Computed values

## TaW<sub>2</sub>B<sub>4</sub> (Immm, No. 71), shear strain of +3.38% between the [100] and [010] directions
r2SCAN meta-GGA results
remark: doubtful: the differences between the cells may be largely numerical noise or rounding
589 nm reflectivity: 68.05 %
refractive index at a wavelength of 589 nm: 2.779
refractive index at a wavelength of 193 nm: 2.198

## Ti<sub>3</sub>Rh<sub>4</sub>Ni (P4/mmm, No. 123)
r2SCAN meta-GGA results
remark: doubtful: the average over energy may be far from the value at the Fermi level itself, and can even change the other way
D(E) averaged from about 0.2 eV below to about 0.2 eV above E<sub>F</sub>: 0.509 states/eV per atom

## GeCO<sub>4</sub> (I-4, No. 82)
vdW-DF2 results
remark: doubtful
hole effective mass (harmonic mean over directions): 4.115 m0

## YLu2Cu3 (P4/mmm)
r2SCAN meta-GGA results
atomic volume: 19.6 Å³ per atom

## Al<sub>6</sub>PAs<sub>5</sub> (R3, No. 146)
BLYP results
computed minimum direct energy gap: 2.066 eV

## Au3BiS4 (C2/m)
DFT (PBEsol) results
atomic volume: 20.5 Å³ per atom

## CrCo<sub>3</sub>S<sub>6</sub> (R-3, No. 148)
DFT (PBEsol) results
crystallographic density D<sub>x</sub>: 4.964 g cm⁻³
mean nearest-neighbour distance: 2.223 Å
unit cell dimension a: 5.765 Å
lattice constant c: 14.68 Å
⟨d<sub>NN</sub>⟩ (Co site, 6-fold coordination): 2.238 Å

## LaGa2 (P6/mmm), +2% uniaxial strain along [1-100], other dimensions held
PET-OMat-S (machine-learned potential) results
lowest optical phonon frequency at Γ (imaginary shown as negative): 46.08 1/cm

## MoRhNi2 (P4/mmm)
PET-OMat-S (machine-learned potential) results
remark: without LO-TO splitting
top zone-centre optical mode: 225 1/cm

## Sn<sub>5</sub>C<sub>3</sub>Ge<sub>2</sub> (P3m1, No. 156)
WC results
D(E) averaged from about 0.2 eV below to about 0.2 eV above E<sub>F</sub>: 0.165 states/eV per atom

## Cu<sub>2</sub>BiScSe<sub>4</sub> (Amm2, No. 38)
PET-OMat-S+D3(BJ) (machine-learned potential) results
atomic volume: 24.3 Å³ per atom

## Ti<sub>6</sub>TeS (Pm, No. 6)
PET-OMat-S (machine-learned potential) results
atomic volume: 16.9 Å³ per atom

## Au<sub>7</sub>Li (I4/mmm, No. 139), at the lattice parameters of Au<sub>7</sub>Cu
HISS results
computed band gap E<sub>g</sub>: 0.00 eV

## Bi4As3Se (Pm)
PBEsol+D3(BJ) results
D(E) averaged from about 0.2 eV below to about 0.2 eV above E<sub>F</sub>: 0.394 states/eV per atom

## ZrNi<sub>2</sub>Si<sub>2</sub> (I4/mmm, No. 139)
HSE06 hybrid DFT results
D(E) averaged from about 0.2 eV below to about 0.2 eV above E<sub>F</sub>: 0.344 states/eV per atom

## Dy4SiSe3 (I4/mmm)
DFT (PBEsol) results
remark: doubtful: the run may have ended in a false, metastable or unconverged electronic or spin state
E<sub>form</sub>: -1.68 eV per atom

## Ba<sub>3</sub>Cu<sub>6</sub>SiGe<sub>2</sub> (C2/m, No. 12), (001) in-plane biaxial strain of +2.25%
DFT (PBEsol) results
remark: doubtful
strain energy: 12.29 meV per atom

## Cu3SbTe4 (P-43m)
HSE06 hybrid DFT results
D(E) averaged from about 0.2 eV below to about 0.2 eV above E<sub>F</sub>: 0.193 states/eV per atom

## Ag<sub>4</sub>In<sub>4</sub>Se<sub>5</sub>S<sub>3</sub> (P1, No. 1)
mBEEF results
computed band gap E<sub>g</sub>: 0.85 eV

## Fe<sub>6</sub>GaSi (P-6m2, No. 187)
WC results
net magnetization: 1.55 μB per atom

## Pb<sub>5</sub>S<sub>2</sub>Se<sub>2</sub>Te (C2/m, No. 12)
HSE06 hybrid DFT results
computed minimum direct energy gap: 0.777 eV
hole effective mass (harmonic mean over directions): 0.129 m0

## In<sub>3</sub>AlNAs<sub>3</sub> (P3m1, No. 156)
r2SCAN meta-GGA results
remark: doubtful: the k-mesh, or the interpolation on it, may be too coarse
shortest In–X distance (X in the first shell): 2.165 Å

## Rh<sub>2</sub>BiAsS<sub>2</sub> (P2<sub>1</sub>, No. 4)
HSE06 hybrid DFT results
crystallographic density D<sub>x</sub>: 8.638 g cm⁻³
mean nearest-neighbour distance: 2.393 Å
unit cell dimension a: 5.961 Å
b-axis length: 5.965 Å
lattice constant c: 5.991 Å
β (conventional cell): 91.70 deg

## MnAuLi (I4mm, No. 107), at the lattice parameters of MnAuAg
DFT (PBEsol) results
remark: doubtful
MAE (positive for easy axis): -0.021 meV per atom